We ran r²SCAN + spin-orbit coupling on Hf5Co6Zn (Immm, no. 71) and found that its magnetic anisotropy constant is 0.17 MJ/m³ and its magnetic anisotropy energy is 0.032 meV per magnetic atom.

When MnRh5Zn2 (I4/mmm) is calculated with r²SCAN + spin-orbit coupling, the magnetic anisotropy constant is 0.58 MJ/m³ and the magnetic anisotropy energy is 0.39 meV per magnetic atom.

We ran r²SCAN + spin-orbit coupling on Hf2ZrCo (P4/mmm) and found that its magnetic anisotropy constant is 1.31 MJ/m³ and its magnetic anisotropy energy is 0.63 meV per magnetic atom.

When V5WAl2 (P-4m2, no. 115) is calculated with r²SCAN + spin-orbit coupling, the magnetic anisotropy constant is -0.18 MJ/m³ and the magnetic anisotropy energy is -0.12 meV per magnetic atom.

When Sc2Ni3Pt3 (Pmmm, no. 47) is calculated with r²SCAN + spin-orbit coupling, the magnetic anisotropy constant is 0.074 MJ/m³ and the magnetic anisotropy energy is 0.017 meV per magnetic atom.

When HfFe2SiC (Cmcm, no. 63) is calculated with r²SCAN + spin-orbit coupling, the magnetic anisotropy constant is 0.89 MJ/m³ and the magnetic anisotropy energy is 0.17 meV per magnetic atom.

We ran r²SCAN + spin-orbit coupling on V3WFe2 (Cmmm, no. 65) and found that its magnetic anisotropy constant is 0.29 MJ/m³, its magnetic anisotropy energy is 0.029 meV per magnetic atom, its magnetic anisotropy field is 3.3 T, its magnetic hardness parameter is 2.76 and its bound on the energy product is 10 kJ/m³.

We ran r²SCAN + spin-orbit coupling on Fe2Co3Si (Cmmm, no. 65) and found that its magnetic anisotropy constant is 0.24 MJ/m³, its magnetic anisotropy energy is 0.020 meV per magnetic atom, its magnetic anisotropy field is 0.33 T, its magnetic hardness parameter is 0.30 and its bound on the energy product is 401 kJ/m³.